Calculated properties

Be1 S1 in No. 136; HSE06; heat of formation: -1.14 eV atom⁻¹; vs expt.: Be1 S1 (zincblende, F-43m): formation enthalpy -56 kcal/mol, or -1.21 eV/atom (298.15 K, solution calorimetry)
Nb2MoO8 in P1, +1.6% biaxial strain in the (001) plane; HSE06; calculated E_g (direct): 3.954 eV
MgHgS2 in R-3m; r²SCAN+D3(BJ); heat of formation: -0.95 eV atom⁻¹
Ag1 Ge1 V1 in No. 129; HSE06; heat of formation: 0.08 eV atom⁻¹
Co4 Ni1 in No. 71; PBEsol (remark: without LO-TO splitting); maximum zone-center phonon frequency (no LO-TO splitting): 259 1/cm
Al1 Ti5 in No. 65; SevenNet-l3i5 (machine-learned potential) (remark: without LO-TO splitting); maximum zone-center phonon frequency (no LO-TO splitting): 273 1/cm
H1 Lu1 Te1 in No. 187; TM; calculated band-gap energy: 1.55 eV
Mg1 Rb2 S1 Te2 Zn1 in No. 8; DSH+SOC; calculated band-gap energy: 3.62 eV
Mg2Sc3AlO8 in R-3m; PBEsol; bulk modulus B: 159 GPa
Ca2 Ga1 O6 Pt1 in No. 148, at 4 GPa; r2SCAN; V/N: 11.0 Å^3/atom
Ge1 Ni2 P1 Y1 in No. 107; PET-OMat-S (machine-learned potential); V/N: 15.1 Å^3/atom
Li2 Sc1 Se4 Y1 in No. 10; PBEsol (remark: doubtful); ε(0): 20.9